DFT results

Formula  Symmetry  Case  Functional  Remark  Result  experiment
rhombohedral Rh3Al4  R-3m  neutral Rh monovacancy (V_Rh) (11-fold site), 28-atom supercell  HISS  -  electronic DOS in a window of about ±0.4 eV centered on the Fermi energy 0.275 states/eV per atom  -
tetragonal Ta4Mo3  I4/mmm  Hf substituting for Ta (Hf_Ta) (14-fold site), 1 of 20 replaced  r²SCAN  -  substitution energy 0.6 eV  -
(100)-oriented tetragonal V2In surface  I4/mmm  4.7-Å-thick slab  HSE  -  calculated band gap 0.0 eV  -
(110)-oriented tetragonal Ti5Se4 surface  I4/m  20.3-Å-thick slab  r2SCAN+SOC  doubtful: it includes the strain energy of another functional's geometry  surface energy γ 0.6 J m-2  -
hexagonal Nb2WMoSe8  P-6m2  neutral W antisite on the Se site (W_Se) (site 3 of 4), 36-atom supercell  r2SCAN+D3(BJ)-ATM  -  electronic DOS in a window of about ±0.4 eV centered on the Fermi energy 0.318 states/eV per atom  -
Ca2SnGeTe4  P2/m  Pb substituting for Sn, 1 in 4  HSE  -  calculated largest energy gap near the Fermi level 1.650 eV; calculated occupied-unoccupied gap 1.650 eV  -
(10-10)-oriented hexagonal Ca3IrAl3Si2 surface  P-62m  17.8-Å-thick slab  GGA-PBEsol  -  electronic DOS in a window of about ±0.2 eV centered on the Fermi energy 0.623 states/eV per atom  -
hexagonal Ti4AlGeN2  P-6m2  -  PET-OMat-S (machine-learned potential)  -  elastic constant C44 116.7 GPa; isotropic Poisson ratio (VRH) 0.239; isotropic aggregate V_P 7.444 km/s; transverse elastic wave velocity in the polycrystal 4.357 km/s; Debye temperature from elastic constants 610.0 K  -
tetragonal PbCu2O2  I4_1/amd  -  MACE-MPA-0 (machine-learned potential)  -  formation energy -0.8 eV/atom  -
Zr2AlSi2  Immm  (100) surface, 5.8 Å film  GGA-PBEsol  -  work function Φ 4.3 eV  -
orthorhombic Hf8Au2SiGeC4  Imm2  -  r²SCAN  -  electronic DOS in a window of about ±0.4 eV centered on the Fermi energy 0.421 states/eV per atom; ΔH_mix relative to Hf4AuGeC2 (P-6m2) and Hf4AuSiC2 (P-6m2) 0.564 meV/atom  -
scheelite-type yttrium orthovanadate  I4_1/a  Sb substituting for Y (Sb_Y), 1 of 4 replaced  HISS  -  calculated largest energy gap near the Fermi level 3.703 eV; calculated occupied-unoccupied gap 3.703 eV  undoped YVO4 (I41/amd): optical gap 4.0 eV (approximate absorption edge)
Mg2ZrRh  F-43m  neutral Rh vacancy, 32-atom cell  AM05  -  electronic DOS in a window of about ±0.4 eV centered on the Fermi energy 0.785 states/eV per atom  -
rhombohedral AgNiTe2  R-3m  neutral O interstitial (O_i), 28-atom supercell  OFR2  -  electronic DOS in a window of about ±0.4 eV centered on the Fermi energy 0.537 states/eV per atom  -
BeAg2SnSe4  I-4  -  GGA-PBEsol  -  Debye temperature from elastic constants 209.3 K  -
monoclinic barium metavanadate (BaV2O6)  C2/m  (010)-oriented surface, 7.5-Å-thick slab  MS0  -  calculated minimum direct band gap 3.388 eV  -